DFT results

At the HSE06 level, orthorhombic SnWO5 [No. 38] shows a calculated energy gap of 1.23 eV. According to GW (G0W0@PBE), Mg3PAs [Pmm2] (+3% biaxial strain in the (010) plane, other dimensions held) has a calculated energy gap of 1.80 eV. According to LDA, trigonal ordered TaW0.5Mo0.5Se4 [No. 156] (+3% biaxial (0001) strain at constant perpendicular cell length) has a calculated energy gap of 0.00 eV. According to PBEsol, orthorhombic InNbO4 [No. 65] has a calculated energy gap of 2.06 eV. According to r²SCAN+rVV10, trigonal Ge2BiAsTe5 [No. 156] (using the Ge2SbAsTe5 cell parameters) has a calculated energy gap of 0.25 eV. At the LDA level, rhombohedral TiNbC2 [No. 166] shows a calculated energy gap of 0.00 eV. At the r2SCAN level, orthorhombic Pb3ZrNb2O9 [No. 65] (biaxially strained by +2.4% in the (001) plane) shows a calculated energy gap of 0.00 eV. According to PBE, trigonal FeAl2F9 [No. 164] (+2% biaxial (0001) strain at constant perpendicular cell length) has a calculated energy gap of 1.98 eV. According to SCAN, TaMo3As4 [Cmc21] (+4.5% shear strain between [001] and [010]) has a calculated energy gap of 0.00 eV. According to r²SCAN+rVV10, tetragonal Ge2HfSnO6 [No. 123] has a calculated energy gap of 1.76 eV. According to PBEsol, Li2TiWO6 [P4/m] (on the lattice of Li2SnWO6) has a calculated energy gap of 1.48 eV. According to r2SCAN, orthorhombic RuNiGe2 [No. 31] (under 10 GPa) has a calculated energy gap of 0.00 eV. At the PBE level, WC-type TaN (biaxially strained by +1.5% in the (0001) plane) shows a calculated energy gap of 0.00 eV. As measured, unstrained TaN (ε, hexagonal B35) has a band gap of 0 eV (a metal, no gap). At the GW (G0W0@LDA) level, cubic AgNbO3 shows a calculated energy gap of 2.48 eV. Measurements on AgNbO3 (phase not stated) find a band gap of 2.9 eV. At the HSE06@PBE level, trigonal Al5InSb6 [No. 157] (biaxially strained by -1% in the (0001) plane) shows a calculated energy gap of 1.45 eV. At the HSE06+D3(BJ) level, LaLuTa2S8 [Cm] (on the lattice of LaScTa2S8) shows a calculated energy gap of 1.46 eV. At the HSE06 level, WS3 [P4/ncc] shows a calculated energy gap of 1.44 eV. At the r²SCAN+D4 level, trigonal SbBP2 [No. 156] shows a calculated energy gap of 0.00 eV. At the LDA level, trigonal Ga5AlSb6 [No. 157] shows a calculated energy gap of 0.16 eV. At the vdW-DF-C09 level, Ge2S3Se [P3m1] (on the lattice of Pt2S3Se) shows a calculated energy gap of 0.00 eV. At the PBE level, orthorhombic ordered Hf0.25Zr0.75Si [No. 47] (using the HfTi3Si4 cell parameters) shows a calculated energy gap of 0.00 eV. According to PBEsol, monoclinic ordered Hf0.25Zr0.5Ti0.25O2 [No. 6] (biaxially strained by -2.4% in the (001) plane) has a calculated energy gap of 3.00 eV. At the LDA level, h-BN [No. 194] (biaxially strained by -1% in the (0001) plane) shows a calculated energy gap of 3.44 eV. In experiments on unstrained BN (hexagonal, P63/mmc), the band gap is 6.0 eV (direct). According to GW (G0W0@LDA), RbNaHI [P4mm] (-1% uniaxial strain along [001]) has a calculated energy gap of 5.26 eV. At the HSE06@PBE level, Mg2CdZnS4 [Pm] shows a calculated energy gap of 3.14 eV. According to LDA, rhombohedral Cr3TiN [No. 166] has a calculated energy gap of 0.00 eV. According to HSE06, tetragonal LiZnBiS4 [No. 82] (under 0.5 GPa) has a calculated energy gap of 1.56 eV. At the SCAN level, tetragonal ordered Ta0.5Nb1.5CN [No. 139] shows a calculated energy gap of 0.00 eV. According to mBJ, Sr2BiNbO6 [I4/m] (on the lattice of Ba2BiNbO6) has a calculated energy gap of 2.82 eV. According to rVV10, monoclinic ordered PdNiSi0.5Ge1.5 [No. 6] has a calculated energy gap of 0.00 eV. According to PBE, tetragonal La2ScAlO6 [No. 87] ([100] axis strained uniaxially by +2%) has a calculated energy gap of 3.52 eV. According to r2SCAN, cubic IrRu3 [No. 221] has a calculated energy gap of 0.00 eV.